{"compound": "additional S atom in a-MoN", "system": "one cell, TS of the lowest-barrier percolation pathway, neighbors N–1.64 Å, Mo–2.30/2.42/2.44/2.71/2.72 Å, ZPE neglected", "method": "PBEsol on rescaled r²SCAN geometries", "remark": "not checked against measurements; a most stable site has a host atom moved to another place, and a lower one may have been missed; an unconverged hop may be higher; for H in metallic glasses such barriers are mostly above the measured ones; a learned potential made the glass", "activation energy of diffusion [eV]": 3.51}
{"compound": "additional F atom in a-Ta50Si20N30", "system": "no ZPVE, mean of per-cell values", "method": "RPBE on rescaled r²SCAN geometries", "remark": "not checked against measurements; a most stable site has a host atom moved to another place, and a lower one may have been missed; the glass itself settled at a site, which makes this unsure; for H in metallic glasses such barriers are mostly above the measured ones; a learned potential made the glass", "activation energy of diffusion [eV]": 2.34}
{"compound": "additional C atom in a-Ti47N33O20", "system": "in one cell, at the highest saddle of the easiest endless path, with nearby atoms N 1.83, Ti 1.95, Ti 1.96, Ti 2.11, Ti 2.13 Å away, without zero-point energy", "method": "RPBE on rescaled r²SCAN geometries", "remark": "not checked against measurements; a site's energy may be too low, if the glass itself settled; a most stable site has a host atom moved to another place, and a lower one may have been missed; an unconverged hop may be higher; the chain of hops may not join up in DFT; for H in metallic glasses such barriers are mostly above the measured ones; a learned potential made the glass", "activation energy of diffusion [eV]": 4.01}
{"compound": "additional F atom in a-Ir45Ta55", "system": "in a single cell, highest saddle point of the easiest unbounded migration path, Ta neighbours at 2.03, 2.12, 2.15, 2.40 Å, ZPE-uncorrected", "method": "RPBE on rescaled r²SCAN geometries", "remark": "not checked against measurements; a site's energy may be too low, if the glass itself settled; a most stable site has a host atom moved to another place, and a lower one may have been missed; for H in metallic glasses such barriers are mostly above the measured ones; a learned potential made the glass", "activation energy of diffusion [eV]": 2.18}
{"compound": "additional O atom in a-Cu50Zr50", "system": "highest transition state along the easiest infinite diffusion path in a single cell, Zr neighbor distances 1.98/2.03/2.05 Å, no ZPVE", "method": "PBEsol on rescaled r²SCAN geometries", "remark": "not checked against measurements; a site's energy may be too low, if the glass itself settled; a most stable site has a host atom moved to another place, and a lower one may have been missed; for H in metallic glasses such barriers are mostly above the measured ones; a learned potential made the glass", "activation energy of diffusion [eV]": 2.10}
{"compound": "an extra S atom in amorphous Ta2N", "system": "in one cell, at the highest saddle of the easiest endless path, with nearby atoms Ta 2.25, Ta 2.34, Ta 2.38, Ta 2.44, Ta 2.53, Ta 2.78 Å away, without zero-point energy", "method": "DFT-r2SCAN", "remark": "not checked against measurements; a most stable site has a host atom moved to another place, and a lower one may have been missed; an unconverged hop may be higher; for H in metallic glasses such barriers are mostly above the measured ones; a learned potential made the glass", "activation energy of diffusion [eV]": 3.49}
{"compound": "additional Cl atom in a-W64B20N16", "system": "no ZPVE, mean of per-cell values", "method": "DFT-r2SCAN", "remark": "not checked against measurements; a most stable site has a host atom moved to another place, and a lower one may have been missed; an unconverged hop may be higher; leaves out a cell with no converged saddle; for H in metallic glasses such barriers are mostly above the measured ones; a learned potential made the glass", "activation energy of diffusion [eV]": 4.59}